crystal & symmetry & system & method & remark & result \\
\hline
Sc2Y2GaP5 & R-3m, no. 166 & - & r2SCAN+SOC & - & density of states within about 0.2 eV of the Fermi level 0.126 states/eV per atom \\
TiAl2 & Cmmm & +2.25% biaxial strain in the (100) plane & PBEsol & - & density of states within about 0.2 eV of the Fermi level 0.437 states/eV per atom; energy relative to the unstrained cell 10.55 meV/atom; mean in-plane stress, positive in tension 4.646 GPa \\
VPt5 & P4/mmm & - & MS1 & - & density of states within about 0.2 eV of the Fermi level 1.079 states/eV per atom \\
Pt5NiZn4 & P4/mmm, no. 123 & - & r2SCAN & - & density of states within about 0.2 eV of the Fermi level 0.406 states/eV per atom; spin polarisation near the Fermi level -28.63 %; largest spin moment on one atom 0.928 μB \\
Ga4Bi3N & Pm-3m, no. 221 & - & r2SCAN & - & density of states within about 0.2 eV of the Fermi level 0.596 states/eV per atom \\
BiP (bismuth phosphide) & R-3m, no. 166 & external pressure of 0.5 GPa & BEEF-vdW & - & density of states within about 0.2 eV of the Fermi level 0.092 states/eV per atom \\
Ni2Ru7 & Immm, no. 71 & - & r2SCAN+rVV10 & - & density of states within about 0.2 eV of the Fermi level 1.130 states/eV per atom \\
AgCu2Cl4 & P-42m & at 4 GPa & r2SCAN-L & doubtful: the average over energy may be far from the value at the Fermi level itself, and can even change the other way & density of states within about 0.2 eV of the Fermi level 1.025 states/eV per atom \\